Simulation summary

* Fe3Ni2N [P4132], (111) surface: r2SCAN+rVV10 surface energy per unit area 2.48 J m⁻²